First-principles data

According to r2SCAN+U, Rh2Mo3O12 (Pbcn) has a shear modulus of 31 GPa and a Young's modulus of 74 GPa.
According to DFT-r2SCAN, CoTiTa$_{3}$O$_{10}$ (P4$_{2}$nm) has a shear modulus of 86 GPa and a Young's modulus of 226 GPa.
According to DFT-r2SCAN, Hg$_{2}$SiO$_{4}$ (Fddd) has a shear modulus of 23 GPa and a Young's modulus of 63 GPa.
At the r2SCAN+rVV10 level, Ba$_{5}$Bi$_{3}$ (P6$_{3}$/mcm) shows a shear modulus of 16 GPa and a Young's modulus of 40 GPa.
According to r2SCAN+rVV10, Cd$_{3}$Zn$_{6}$Al$_{2}$S$_{11}$ (P31m) has a shear modulus of 28 GPa and a Young's modulus of 74 GPa.
According to r2SCAN+U, Ni$_{7}$Ga$_{2}$O$_{10}$ (P-1) has a shear modulus of 101 GPa and a Young's modulus of 257 GPa.
According to r2SCAN+rVV10, K$_{9}$HC$_{13}$O(OH)$_{8}$ (P1) has a shear modulus of 21 GPa and a Young's modulus of 53 GPa.
At the r2SCAN+U level, MnInPO4 (Pna21) shows a shear modulus of 15 GPa and a Young's modulus of 39 GPa.
According to r2SCAN+rVV10, AlB2-type ThSi$_{2}$ has a shear modulus of 53 GPa and a Young's modulus of 139 GPa.
According to DFT-r2SCAN, Hf$_{2}$GeAs$_{3}$ (P-4m2) has a shear modulus of 54 GPa and a Young's modulus of 141 GPa.
According to DFT-r2SCAN, brownmillerite Ba$_{2}$In$_{2}$O$_{5}$ has a shear modulus of 42 GPa and a Young's modulus of 111 GPa.
At the DFT-r2SCAN level, TiNb$_{3}$In$_{10}$ (Amm2) shows a shear modulus of 58 GPa and a Young's modulus of 143 GPa.
According to DFT-r2SCAN, NiRh$_{2}$Bi$_{6}$ (Pnnm) has a shear modulus of 37 GPa and a Young's modulus of 96 GPa.
According to DFT (LDA), YPb$_{2}$Ge (Cmcm) has a shear modulus of 22 GPa and a Young's modulus of 59 GPa.
At the DFT-r2SCAN level, Ac$_{3}$Pd$_{4}$H$_{12}$ (Im-3m) shows a shear modulus of 28 GPa and a Young's modulus of 76 GPa.
At the DFT-r2SCAN level, CrFePt2 (I4/mmm) shows a shear modulus of 100 GPa and a Young's modulus of 257 GPa.
According to DFT-r2SCAN, Au$_{5}$Al$_{6}$O$_{12}$ (P-62m) has a shear modulus of 73 GPa and a Young's modulus of 192 GPa.
At the r2SCAN+D4 level, Y2O2Te (I4/mmm) shows a shear modulus of 44 GPa and a Young's modulus of 114 GPa.
According to DFT-r2SCAN, Pd$_{8}$AuAl (P4/m) has a shear modulus of 47 GPa and a Young's modulus of 130 GPa.
According to DFT-r2SCAN, Sc$_{2}$ZrRe$_{5}$ (R-3m) has a shear modulus of 72 GPa and a Young's modulus of 195 GPa.
According to DFT-r2SCAN, TiCo$_{2}$Ni (P4/mmm) has a shear modulus of 99 GPa and a Young's modulus of 253 GPa.
At the DFT-r2SCAN level, SrY3Si8CN13 (P3) shows a shear modulus of 110 GPa and a Young's modulus of 274 GPa.
According to r2SCAN+rVV10, LiSr$_{3}$AlSb$_{2}$Se$_{2}$ (R3m) has a shear modulus of 29 GPa and a Young's modulus of 71 GPa.
According to DFT-r2SCAN, RbBa$_{2}$HfTaO$_{7}$ (P4/mmm) has a shear modulus of 58 GPa and a Young's modulus of 146 GPa.
At the DFT-r2SCAN level, L21 Co$_{2}$TiSn shows a shear modulus of 92 GPa and a Young's modulus of 234 GPa.
At the DFT-PBEsol level, BaAc$_{6}$Sb$_{4}$Te$_{2}$Se (I4/mmm) shows a shear modulus of 28 GPa and a Young's modulus of 71 GPa.
At the r2SCAN+rVV10 level, BaTaNiSe$_{3}$ (Cmcm) shows a shear modulus of 38 GPa and a Young's modulus of 97 GPa.
At the DFT-r2SCAN level, NbFeAs (F-43m) shows a shear modulus of 105 GPa and a Young's modulus of 269 GPa.
At the r2SCAN+rVV10 level, Ba$_{2}$PdGeSi$_{2}$ (P2$_{1}$) shows a shear modulus of 23 GPa and a Young's modulus of 60 GPa.
According to r2SCAN+rVV10, Cs$_{2}$Cu$_{3}$Au$_{3}$S$_{4}$ (P-3m1) has a shear modulus of 9 GPa and a Young's modulus of 24 GPa.
According to r2SCAN+rVV10, SrLaInS$_{4}$ (Pmc2$_{1}$) has a shear modulus of 24 GPa and a Young's modulus of 65 GPa.
According to DFT-r2SCAN, Li$_{5}$ScF$_{8}$ (P4$_{3}$32) has a shear modulus of 26 GPa and a Young's modulus of 67 GPa.